DFT results

HSE06-D3(BJ)//r2SCAN+rVV10 run on H-terminated 4H-SiC(0001) (one H per surface Si atom), reaction Si-H* + MoO2Cl2 → Si-MoO2Cl* + HCl, slab cell with a surface area of 0.98 nm² (remark: not checked against measurements; on the hexagonally stacked one of this polytype's two terraces) finished: reaction energy (from the separated reactants to the adsorbed products) = 0.57 eV, reaction energy (from the separated reactants to the separated products) = 0.84 eV, desorption energy of the gaseous product = 0.27 eV
ωB97X-D3(BJ) run on gaseous BH2(PH3)⁻, singlet, rearranged, anion of: dihydrido(phosphine)boron finished: shortest B-H distance = 1.227 Å, B-P distance = 1.995 Å
r2SCAN ΔSCF run on non-crystalline In-Zn oxide of metal composition In:Zn = 1:2, In atom (neighbours O at 2.04, 2.08, 2.19, 2.19 and 2.24 Å; nearest metal Zn at 3.03 Å; 2.77 Å from the defect) at interstitial H (charge +1; as a hydroxyl; nearest metals Zn at 2.5 Å, In at 2.5 Å, In at 2.7 Å, In at 2.7 Å and In at 2.8 Å) (remark: not checked against measurements; a learned potential made the glass; without the cell's charged background, about 0.2 eV higher per unit of positive charge) finished: core-level In 3d binding-energy shift (relative to its element's mean in the defect-free film) = -0.02 eV
r2SCAN+rVV10 run on otherwise unpassivated Si(001)-(2×1), reaction H* + H* → H2(g) (recombinative desorption) at facing atoms of two dimer rows (Ge-H and Ge-H), lateral cell area of 2.36 nm² (remark: a bare dimer is flat rather than buckled in some state; a state with two lone dangling bonds may have a lower, spin-polarized form) finished: zero-point correction to the reaction energy (to the separated products) = -0.14 eV
ωB97M-V//r2SCAN+rVV10 run on a-SiO2 with an OH site density of 4.1 sites/nm², reaction [C2H3O2]* + MoO2Cl2 → Cl* + [C2H3O2]MoO2Cl at a full inhibitor layer of acetic acid (bound by AcOH + OH* → C2H3O2* + H2O; 3.4 per nm²), slab cell with a surface area of 1.45 nm² (remark: not checked against measurements; a higher saddle may lie on the way; an unconfirmed saddle; one patch of a glass that a learned potential made; the slab has a lower form) finished: transition-state energy (relative to the separated reactants) = 0.70 eV, activation barrier (from the adsorbed state) = 1.51 eV
LAK ΔSCF on r2SCAN geometries run on amorphous multicomponent oxide with In, Ga and Zn cations in a mole ratio of 1:1:4, Zn atom (with a share of the trapped electrons; neighbours O at 1.94 and 2.06 Å; nearest metal Zn at 2.50 Å; 1.07 Å from the defect) at an O vacancy holding one H (charge -1; as H on metal; the missing O was bonded to 4 Zn; nearest metals Zn at 1.1 Å, Zn at 1.6 Å, Zn at 2.2 Å, Zn at 3.2 Å and Zn at 3.3 Å) (remark: not checked against measurements; a learned potential made the glass; metals trap two of the electrons, and in HSE06 such forms are almost never as stable as charge +1; includes a lasting rearrangement of the glass; without the cell's charged background, about 0.2 eV higher per unit of positive charge) finished: core-level Zn 2p binding-energy shift (relative to its element's mean in the defect-free film) = 0.37 eV
DFT (LDA) run on Ruddlesden-Popper phase Sr2TiO4, stress-free, space group I4/mmm, the ideal Ruddlesden-Popper cell's axes a ≤ b, single domain at 0 K and fixed strain (remark: the same calculation in r2SCAN+rVV10 missed its lab check) finished: static permittivity along a = 67.7, static permittivity along b = 67.7, static permittivity along c = 18.5
rev-vdW-DF2//r2SCAN+rVV10 run on a-Si2N2O with NH2, OH and NH surface densities of 1.7, 3.4 and 3.4 nm⁻², reaction BuSH → SBu* + H* (by S-H scission, opening one of the surface's Si-N bonds; BuSH = butanethiol), slab cell with a surface area of 1.18 nm² (remark: r2SCAN+rVV10 missed its lab check on barriers; its edge-sharing tetrahedra may be unusually reactive; one patch of a glass that a learned potential made; the slab has a lower form) finished: activation barrier (from the adsorbed state) = 1.36 eV, transition-state energy (relative to the separated reactants) = 0.69 eV